[DFT-r2SCAN] ilmenite cadmium metastannate in R-3, #148, -1.2% (10-10) biaxial strain (remark: without LO-TO splitting): highest Γ-point phonon frequency = 632 cm⁻¹
[DFT-PBEsol] tetragonal CaFI in P4/nmm, #129: n∞ (orientational average) = 1.960, ne − no = -0.161
[r2SCAN+D3(BJ)] monoclinic ZrTiTe4 in P2/m, #10, at p = 1.5 GPa: volume = 27.6 Å³ per atom
[DFT-PBEsol] tetragonal Sc2PdRh in P4/mmm, #123: bulk resistivity at room temperature = 9.1 micro-ohm cm
[DFT-PBEsol] monoclinic Pb2HgSeS2 in C2/c, #15: lowest zone-center optical phonon frequency (negative if imaginary) = -27.32 cm⁻¹
[DFT-r2SCAN] VTiGe in P-62m: crystal density = 6.273 g/cm^3, average nearest-neighbor distance = 2.552 angstrom, a-axis lattice constant = 6.841 angstrom, c-axis lattice parameter = 3.359 angstrom, mean distance between the vanadium site and the 11 closest atoms = 2.818 angstrom
[PET-OMat-S (machine-learned potential)] Hg2SSe in Pmn21: formation energy from the elements = -0.15 eV atom⁻¹
[r2SCAN+SOC] monoclinic GePbSi2C3Sn in Cm, #8: N(E) within ~0.4 eV of EF = 0.075 states/eV per atom, alloy formation enthalpy from the Cm parent compounds GeSi3C3Sn and GePb3C3Sn = 60.09 meV per atom
[DFT-r2SCAN] tetragonal Sc5Co4Ni in P4/mmm, #123: a-axis lattice constant = 3.151 angstrom, c-axis lattice parameter = 15.62 angstrom, crystal density = 5.558 g/cm^3, average nearest-neighbor distance = 2.706 angstrom, distance from cobalt to the closest atom in its first coordination shell = 2.687 angstrom, largest Co–ligand distance in the first coordination shell = 2.748 angstrom
[DFT-PBEsol] tetragonal Cu2CdSiSe4 in I-42m, #121: elastic constant C13 = 58.63 GPa, elastic constant C33 = 85.83 GPa, elastic constant C44 = 35.01 GPa, Poisson's ratio (Hill) = 0.337, polycrystalline longitudinal sound velocity = 4.341 km s⁻¹, transverse acoustic velocity vT in polycrystalline form = 2.153 km s⁻¹
[r2SCAN+D3(BJ)-ATM+SOC] monoclinic Rb2BaThS4 in P2/m, #10: volume = 31.8 Å³ per atom
[DFT-HSE06] orthorhombic W2Ni in Cmmm, #65: lowest zone-center optical phonon frequency (negative if imaginary) = 104.4 cm⁻¹
[DFT-r2SCAN] MgPd4Zn2Ga in P4/mmm: N(E) within ~0.2 eV of EF = 0.285 states/eV per atom
[DFT-PBEsol] orthorhombic HgZnO2 in C222, #21: lowest zone-center optical phonon frequency (negative if imaginary) = 18.86 cm⁻¹
[DFT-r2SCAN] rhombohedral NaVCl6 in R-3, #148 (remark: doubtful): average ε∞ = 4.418, n∞ (orientational average) = 2.102
[DFT-r2SCAN] HfPtS2 in R-3m (remark: without LO-TO splitting): highest Γ-point phonon frequency = 460 cm⁻¹
[DFT-r2SCAN] hexagonal Ti6ZnTe2 in P-62m, #189: formation energy from the elements = -0.43 eV atom⁻¹
[DFT-HSE06] monoclinic Li2CdSnTeSe3 in Cm, #8: crystal density = 4.566 g/cm^3, average nearest-neighbor distance = 2.581 angstrom, a-axis lattice constant = 8.617 angstrom, unit cell dimension b = 8.467 angstrom, c-axis lattice parameter = 7.412 angstrom, β angle of the conventional unit cell = 124.9 deg
[DFT-HSE06] rhombohedral CaHfN2 in R-3m, #166: calculated VBM–CBM gap = 0.00 eV
[r2SCAN+SOC] SrIrGe3 in Fmm2: N(E) within ~0.4 eV of EF = 0.357 states/eV per atom
[DFT (LDA)] rhombohedral Pb2Sn2MgTe5 in R3m, #160 (remark: doubtful: it includes the strain energy of another functional's geometry): formation energy from the elements = -0.39 eV atom⁻¹
[DFT-HSE06] tetragonal Cu2ZnGeTe4 in I-42m, #121, +1.5% axial strain along [100] at fixed cross-section: calculated VBM–CBM gap = 0.48 eV
[DFT-r2SCAN] rhombohedral Ga3B4P7 in R3m, #160 (remark: without LO-TO splitting): highest Γ-point phonon frequency = 764 cm⁻¹
[DFT-PBEsol] tetragonal beryllium telluride in P42/mnm, #136: volume = 23.1 Å³ per atom